DFT results

We ran r²SCAN on Ta<sub>2</sub>Sr<sub>3</sub>O<sub>7</sub> [I4/mmm, no. 139] and found that its density of states N(E) averaged over approximately E<sub>F</sub> ± 0.4 eV is 0.217 states/eV per atom.
When a neutral He interstitial in Sc3Cu2Zn3 [P-62m] (24-atom cell) is calculated with HSE06, the density of states N(E) averaged over approximately E<sub>F</sub> ± 0.4 eV is 0.536 states/eV per atom.
We ran PBEsol on a neutral Co vacancy in SrCoRuGe2 [I-4m2] (25-atom cell) and found that its density of states N(E) averaged over approximately E<sub>F</sub> ± 0.4 eV is 0.574 states/eV per atom.
When a neutral Sc-on-Te antisite in Sc2Te [I4/mmm] (30-atom cell) is calculated with PBEsol, the density of states N(E) averaged over approximately E<sub>F</sub> ± 0.4 eV is 1.014 states/eV per atom.
We ran r²SCAN on a substitutional Ru impurity at the Co site (RuCo) (next to 8 Si) in Co<sub>3</sub>MoSi<sub>5</sub> [I-4m2, no. 119] (1 out of 12) and found that its density of states N(E) averaged over approximately E<sub>F</sub> ± 0.4 eV is 0.289 states/eV per atom.
When a substitutional Zn impurity at the Fe site (ZnFe) in Ga<sub>2</sub>Co<sub>3</sub>Fe [P4/mmm, no. 123] (1 out of 4) is calculated with PBEsol, the density of states N(E) averaged over approximately E<sub>F</sub> ± 0.4 eV is 0.558 states/eV per atom, the spin polarization ratio near the Fermi energy is -5.50 %, the total magnetization of the cell is 14.94 Bohr magnetons and the max. atomic spin moment m<sub>s</sub> is 2.819 Bohr magnetons.
When RuRh2NiAl4 [Amm2] is calculated with r²SCAN, the density of states N(E) averaged over approximately E<sub>F</sub> ± 0.4 eV is 0.283 states/eV per atom.
When a substitutional Al impurity at the Ga site (AlGa) in Ga<sub>2</sub>ZnMgBa [I-4m2, no. 119] (10% Al doping) is calculated with PBEsol, the density of states N(E) averaged over approximately E<sub>F</sub> ± 0.4 eV is 0.493 states/eV per atom.
We ran HSE06 on a neutral Cu-on-Ag antisite (4-fold site) in La2Ag3CuAl4 [P-4m2] (40-atom cell) and found that its density of states N(E) averaged over approximately E<sub>F</sub> ± 0.4 eV is 0.514 states/eV per atom.
When a neutral Bi vacancy (VBi) (site 1 of 2) in Bi<sub>5</sub>ZnSr<sub>8</sub> [I-4, no. 82] (28-atom supercell) is calculated with PBEsol, the density of states N(E) averaged over approximately E<sub>F</sub> ± 0.4 eV is 0.551 states/eV per atom.
We ran r2SCAN-L on Ti3SnC [Pm-3m] and found that its density of states N(E) averaged over approximately E<sub>F</sub> ± 0.4 eV is 1.180 states/eV per atom.
We ran r2SCAN+D3(BJ) on As<sub>3</sub>Se<sub>4</sub> [C2/m, no. 12] and found that its density of states N(E) averaged over approximately E<sub>F</sub> ± 0.4 eV is 0.177 states/eV per atom.
When Mg19Sn2In3 [P1] (middle pair) is calculated with r2SCAN+D3(BJ), the density of states N(E) averaged over approximately E<sub>F</sub> ± 0.4 eV is 0.402 states/eV per atom.
We ran PBEsol on a neutral Ag vacancy (site 1 of 2) in Pt13Ag3 [P-6m2] (48-atom cell) and found that its density of states N(E) averaged over approximately E<sub>F</sub> ± 0.4 eV is 1.120 states/eV per atom.
When Re substituting for Mn in Mn2Al [I4/mmm] (1 in 18) is calculated with SCAN+rVV10, the density of states N(E) averaged over approximately E<sub>F</sub> ± 0.4 eV is 0.783 states/eV per atom.
We ran LDA on GaZnSc<sub>2</sub> [P4/mmm, no. 123] and found that its density of states N(E) averaged over approximately E<sub>F</sub> ± 0.4 eV is 0.682 states/eV per atom.
We ran optB88-vdW on a neutral Po vacancy (VPo) in HfPo [P6<sub>3</sub>/mmc, no. 194] (36-atom supercell) and found that its density of states N(E) averaged over approximately E<sub>F</sub> ± 0.4 eV is 0.637 states/eV per atom.
We ran HISS on a substitutional Ge impurity at the C site (GeC) (site 1 of 2) in AlTa<sub>4</sub>C<sub>3</sub> [P6<sub>3</sub>/mmc, no. 194] (4.17% Ge doping) and found that its density of states N(E) averaged over approximately E<sub>F</sub> ± 0.4 eV is 0.265 states/eV per atom.
When NbTi<sub>3</sub>Zr<sub>2</sub>N<sub>6</sub> [Pmm2, no. 25] is calculated with HSE03, the density of states N(E) averaged over approximately E<sub>F</sub> ± 0.4 eV is 0.360 states/eV per atom.
We ran PBEsol on a neutral Mo vacancy (VMo) in B2 W<sub>0.5</sub>Mo<sub>0.5</sub> (32-atom supercell) and found that its density of states N(E) averaged over approximately E<sub>F</sub> ± 0.4 eV is 0.516 states/eV per atom.
We ran PBEsol on a neutral H interstitial (H<sub>i</sub>) in CuSrTeO<sub>6</sub> [P312, no. 149] (27-atom supercell) (remark: doubtful: the cell isn't fully relaxed) and found that its density of states N(E) averaged over approximately E<sub>F</sub> ± 0.4 eV is 0.308 states/eV per atom, its spin polarization ratio near the Fermi energy is 29.50 %, its total magnetization of the cell is 1.998 Bohr magnetons and its max. atomic spin moment m<sub>s</sub> is 0.552 Bohr magnetons.
When Y4AuAg3 [P4/mmm] is calculated with PBEsol, the density of states N(E) averaged over approximately E<sub>F</sub> ± 0.4 eV is 0.770 states/eV per atom.
We ran HSE06 on Ni<sub>3</sub>Ru<sub>5</sub> [P-6m2, no. 187] and found that its density of states N(E) averaged over approximately E<sub>F</sub> ± 0.4 eV is 0.722 states/eV per atom.
We ran optPBE-vdW on Pt<sub>5</sub>YAs [P4/mmm, no. 123] and found that its density of states N(E) averaged over approximately E<sub>F</sub> ± 0.4 eV is 0.293 states/eV per atom.
We ran HSE06 on Al<sub>5</sub>MoNbTi [P4/mmm, no. 123] and found that its density of states N(E) averaged over approximately E<sub>F</sub> ± 0.4 eV is 0.411 states/eV per atom.
We ran r²SCAN on InPdGd [P31m, no. 157] and found that its density of states N(E) averaged over approximately E<sub>F</sub> ± 0.4 eV is 0.570 states/eV per atom, its spin polarization ratio near the Fermi energy is -2.35 % and its max. atomic spin moment m<sub>s</sub> is 7.206 Bohr magnetons.
When a neutral N interstitial (N<sub>i</sub>) in Al<sub>6</sub>CoRu<sub>5</sub> [P4/mmm, no. 123] (24-atom supercell) is calculated with TM, the density of states N(E) averaged over approximately E<sub>F</sub> ± 0.4 eV is 0.584 states/eV per atom.
When a substitutional Bi impurity at the Si site (BiSi) (6-fold site) in Pt<sub>2</sub>Si<sub>3</sub> [P6<sub>3</sub>/mmc, no. 194] (16.7% Bi doping) is calculated with r2SCAN+SOC, the density of states N(E) averaged over approximately E<sub>F</sub> ± 0.4 eV is 0.343 states/eV per atom.
We ran r²SCAN on a neutral Hf vacancy (Vac<sub>Hf</sub>) in VNb<sub>2</sub>Hf<sub>2</sub>C<sub>5</sub> [R-3m, no. 166] (40-atom supercell) and found that its density of states N(E) averaged over approximately E<sub>F</sub> ± 0.4 eV is 0.299 states/eV per atom.
We ran r²SCAN on a substitutional In impurity at the Zn site (InZn) (next to 5 Ir, 1 Sr and 4 Zn) in Zn<sub>7</sub>Ir<sub>5</sub>Sr [C2, no. 5] (1 out of 14) and found that its density of states N(E) averaged over approximately E<sub>F</sub> ± 0.4 eV is 0.519 states/eV per atom.
We ran r2SCAN+D3(BJ) on a neutral Sc self-interstitial (Sc<sub>i</sub>) in Sc<sub>4</sub>GeSe<sub>3</sub> [I4/mmm, no. 139] (32-atom supercell) and found that its density of states N(E) averaged over approximately E<sub>F</sub> ± 0.4 eV is 0.444 states/eV per atom.
When europium iron antimonide (EuFe4Sb12) [Im-3] is calculated with r²SCAN (remark: not the ground state), the density of states N(E) averaged over approximately E<sub>F</sub> ± 0.4 eV is 0.782 states/eV per atom, the spin polarization ratio near the Fermi energy is 2.63 % and the max. atomic spin moment m<sub>s</sub> is 6.821 Bohr magnetons.